Simulation summary

At the PBEsol+DMFT at 600 K level, cobalt trifluoride (CoF₃) (C2/c, no. 15) (double counting: following, kelvin: 600) shows a magnetic-ion share of the DMFT DOS at the gap edge where that share is smaller (0 if gapless or if a wide band sets the gap) of 95 %.

At the PBEsol+DMFT at 600 K with a fixed double counting level, LuCo₄B (P6/mmm, no. 191) (double counting: fixed, kelvin: 600) shows a magnetic-ion share of the DMFT DOS at the gap edge where that share is smaller (0 if gapless or if a wide band sets the gap) of 0.0 % and a mean long-time local moment on cobalt in dynamical mean-field theory of 0.5 Bohr magnetons.

At the PBEsol+DMFT at 600 K with a fixed double counting level, WMnBe (Cmcm, no. 63) (double counting: fixed, kelvin: 600) shows a magnetic-ion share of the DMFT DOS at the gap edge where that share is smaller (0 if gapless or if a wide band sets the gap) of 0.0 % and a mean long-time local moment on manganese in dynamical mean-field theory of 0.5 Bohr magnetons.

At the PBEsol+DMFT at 600 K with a fixed double counting level, Mn₃Ni₄Al (Im3̄m, no. 229) (double counting: fixed, kelvin: 600) shows a magnetic-ion share of the DMFT DOS at the gap edge where that share is smaller (0 if gapless or if a wide band sets the gap) of 0.0 %.